Simulation summary

ZnAu4Zr2Y (#166) | MACE-MPA-0 (machine-learned potential) (remark: without LO-TO splitting) | ω_max(Γ): 173 cm^-1
Sc3ZnAsTe4 (#1) | DFT (PBEsol) | volume: 32.2 Å^3/atom
Zn5MgS3Te3 (#156), uniaxial strain ∥ [11-20]: -0.75% | DFT-LDA (remark: doubtful: the gap is so narrow that the bands may be inverted) | CBM effective mass: 0.11 m0
Sc2SbBi (#166) | PBEsol+SOC | electronic density of states near the Fermi level (within about 0.2 eV): 0.215 states/eV per atom
Hg3PbTe4 (#160) | PET-OMAD-S (machine-learned potential) | volume: 37.2 Å^3/atom
NiIrCu6 (P4/mmm), +2% biaxial strain in the (001) plane, other dimensions held | PET-OMat-S (machine-learned potential) | energy relative to the unstrained structure: 10.01 meV per atom | average in-plane stress (tensile positive): 6.307 GPa
Al4Ga2P5As (#156) | GFN1-xTB (tight binding) | lowest optical phonon frequency at Γ (imaginary shown as negative): 44.19 cm^-1
Ag3Au2 (#71) | PET-OMAD-S (machine-learned potential) | lowest optical phonon frequency at Γ (imaginary shown as negative): 54.85 cm^-1
Hf2BiNaO6 (#12) | DFT (PBEsol) | E_f: -2.54 eV per atom
Lu2CCl2 (#166) | TASK (remark: doubtful) | orientationally averaged effective hole mass (harmonic average): 1.123 m0
Al5Hf3 (#47) | DFT (PBEsol) | E_f: -0.40 eV per atom
AuGeSb (#216), uniaxial strain ∥ [110]: +1% | MACE-MPA-0 (machine-learned potential) | volume: 24.0 Å^3/atom
SnGeSi6 (I-4), -1.2% biaxial strain in the (100) plane | HSE06 hybrid DFT | CBM effective mass: 0.26 m0
Al3Fe2 (#164) | MACE-MPA-0 (machine-learned potential) (remark: not the ground state) | volume: 14.2 Å^3/atom
CrAg2S2F (#164), parallel magnetic moments | DFT (PBEsol) | maximum local spin moment: 2.896 μB
HfH4 (C2/c), at 2 GPa | r²SCAN+D3(BJ) | theoretical density: 9.668 g/cm³ | average nearest-neighbor distance: 1.874 angstrom | mean bond length between the Hf site and its 4 nearest neighbours: 1.954 angstrom
Co2LaCaSi4 (#38) | r2SCAN meta-GGA | E_f: -0.58 eV per atom
In2PtLu6 (#189) | r²SCAN-L | electronic density of states near the Fermi level (within about 0.2 eV): 1.122 states/eV per atom
Cu6LuS8 (#225) | r2SCAN meta-GGA | volume: 22.3 Å^3/atom
Cr2VHfN2 (#38) | DFT-LDA (remark: doubtful: it includes the strain energy of another functional's geometry) | E_f: -1.11 eV per atom
Ta3HfO6 (#148) | r2SCAN meta-GGA | calculated E_gap: 1.38 eV
Nb3WMo4 (P4/mmm) | rev-vdW-DF2 | calculated E_gap: 0.00 eV
Ti8C2N3 (#12), at p = 12 GPa | DFT-LDA | electronic density of states near the Fermi level (within about 0.4 eV): 0.493 states/eV per atom
CdRhTe (F-43m) | r2SCAN meta-GGA | electronic density of states near the Fermi level (within about 0.2 eV): 0.546 states/eV per atom | avg. Fermi velocity vF: 5.689 10⁵ m/s | GH: 19.22 GPa | Young's modulus (Voigt–Reuss–Hill average): 54.26 GPa | C11: 136.9 GPa | C12: 84.49 GPa
Y2Pt2In (P4/mbm), +3% biaxial strain in the (001) plane | r²SCAN+SOC | calculated E_gap: 0.00 eV
Sn7Pd3 (#229) | r2SCAN meta-GGA | volume: 22.7 Å^3/atom
Ti3AuIn2 (P4/mmm), +3% biaxial strain in the (001) plane, other dimensions held | DFT (PBEsol) | electronic density of states near the Fermi level (within about 0.2 eV): 0.951 states/eV per atom | energy relative to the unstrained structure: 24.06 meV per atom | average in-plane stress (tensile positive): 6.984 GPa
VGa3O7 (#160) | PET-MAD-S 1.6 (machine-learned potential) (remark: without LO-TO splitting) | ω_max(Γ): 1005 cm^-1
Fe2SrSe6 (#162), at p = 0.5 GPa | PBEsol+DMFT | long-time d-shell moment in the paramagnet (maximum over sites): 1.303 μB | largest unscreened (instantaneous) d-shell local moment: 2.090 μB | quasiparticle mass enhancement: 2.476
Hf3TiTa4Si4 (Amm2), -1% uniaxial strain along [010] | HSE06 hybrid DFT | calculated E_gap: 0.00 eV
NdOAt (#129) | r²SCAN+D3(BJ) | maximum local spin moment: 2.739 μB
TiMo2TaS8 (P-6m2) | rev-vdW-DF2 | electronic density of states near the Fermi level (within about 0.4 eV): 0.312 states/eV per atom